First-principles data

Nb2CoIrSi2 (P-4m2), 2 + 2 superlattice by HSE06 -> enthalpy of formation -0.73 eV per atom
Re1 Te4 W1 (P-6m2, No. 187), SL with (m, n) = (1, 1) by PBEsol+SOC -> electronic density of states near the Fermi level (within about 0.4 eV) 0.503 states/eV per atom, max. atomic spin moment m_s 0.006 μ_B
Sb1 Sn1 V2 (Pmma, No. 51), SL with (m, n) = (2, 2) by SevenNet-l3i5 (machine-learned potential) -> atomic volume 19.7 A^3/atom
Se4 Sn1 Ti1 (C2/m, No. 12) by HSE06+D3(BJ) (remark: doubtful: it includes the strain energy of another functional's geometry) -> enthalpy of formation -0.78 eV per atom